a free-standing (001) film of 6 cation layers cut from polar orthorhombic (Pca21) ZrO2, polar axis c, 1×2 cell, with 1 × (O²⁻ added on the positive face and O²⁻ taken off on the negative face) per 53 Å² cell; r2SCAN+rVV10 (remark: not checked against measurements; it may have no barrier to the lower form; only metastable); tensile surface stress along the 5.06 Å in-plane lattice vector (compression negative) 0.03 N/m; surface stress perpendicular to the 5.06 Å cell edge (tensile positive) 1.50 N/m; unsigned shear surface stress along the cell's 5.06 Å side 0.52 N/m